When the orthorhombic Th₃Cu₄Sn₄ (110) surface (Immm, No. 71) is calculated with DFT (r2SCAN) (remark: on (110), nearest to Th), the r2SCAN dissociative adsorption energy of NH₃ (adjacent fragments) is -1.09 eV.